HISS run on YNbN2O (space group Pmc21, no. 26), (010) surface plane, 18.5 Å thick film finished: conduction band minimum below the vacuum level = 2.6 eV
GGA-PBEsol run on Co3Ag (space group P-6m2), (11-20) surface, 3.9 Å film finished: E_vac − EF = 4.5 eV
HSE run on strontium ruthenium iron oxide (SrRuFeO6) (space group P312, no. 149), (11-20) surface plane, 5.0 Å thick film finished: conduction band minimum below the vacuum level = 4.9 eV
WC run on L21 ScCu2Ga, (110) surface plane, 6.5 Å thick film finished: density of electronic states g(E) within roughly 0.2 eV on either side of the Fermi level = 0.552 states/eV per atom
HSE12 run on LaPd2GeSb (space group P4/nmm, no. 129), (110) surface plane, 8.9 Å thick film finished: theoretical band-gap energy = 0.0 eV
optB88-vdW run on Ga4GeSb2Te (space group I-42m), Cd substituting for Ga, 1 in 16 (remark: doubtful: it includes the strain energy of another functional's geometry) finished: ΔE_sub = 0.6 eV
r²SCAN run on Ga2SiS (space group I-42d, no. 122), point defect In_Ga, 1 in every 20 substituted finished: a-axis lattice constant = 5.556 Å, unit cell dimension c = 11.29 Å, mean distance between the dopant and its 4 nearest neighbours = 2.566 Å, atomic volume change ΔΩ/Ω0 = 1.202 %
r2SCAN+D3(BJ) run on BaPdRhCd intermetallic (space group Pmn21, no. 31) (remark: doubtful: it includes the strain energy of another functional's geometry) finished: energy relative to the composition-weighted average of BaPd2Cd and BaRh2Cd in their Pmmn forms = 37.35 meV atom⁻¹
HSE run on Rb2Ba3Cu2Sb2S10 (space group P-1, no. 2) finished: a-axis lattice constant = 7.413 Å, lattice constant b = 8.863 Å, unit cell dimension c = 9.328 Å
r²SCAN run on lanthanum cobalt antimonide (LaCoSb2) (space group P4/nmm, no. 129), (101) surface plane, 4.0 Å thick film finished: total magnetic moment per atom = 0.3 Bohr magnetons per atom
MS-PBEl run on PdAu2 intermetallic (space group R-3m, no. 166), (11-20) surface plane, 8.5 Å thick film finished: E_vac − EF = 4.9 eV
SevenNet-0 (machine-learned potential) run on TaPd2Au intermetallic (space group Fmmm, no. 69) finished: atomic volume = 16 A^3/atom